Simulation summary

Q: What does r2SCAN on HSE06 geometries give for silicon replacing zirconium next to carbon replacing oxygen ($\mathrm{Si_{Zr}}$–$\mathrm{C_{O}}$) in monoclinic zirconium dioxide (charge +3, spin 1/2, on the O site with 3 Zr at a mean 2.09 Å, about C1 symmetry, nucleus: C with 2 O at 1.33 to 1.37 Å, 1 Si at 1.85 Å and 1 Zr at 2.73 Å, part of the defect and with the most spin) (remark: in a test radical the isotropic part was over 25% off the all-electron value)?
A: The ¹³C Fermi contact term a is 149 MHz and the anisotropic ¹³C HFC A$_{aniso}$ (A∥ = A$_{iso}$ + 2A_aniso) is 54.9 MHz.

Q: What does LAK on r2SCAN geometries give for an O atom (bonded to 4 Zn; 2.38 Å from the defect) at an O vacancy (charge +2; the missing O was bonded to 1 Ga and 3 Zn; nearest metals Zn at 1.8 Å, Zn at 2.1 Å, Zn at 2.3 Å, Ga at 2.5 Å and Zn at 3.2 Å) in amorphous oxide of Ga and Zn in the atomic ratio 1:5 (remark: such values missed their lab check; a learned potential made the glass)?
A: The ¹⁷O NMR quadrupolar coupling parameter C_Q is -1.48 MHz.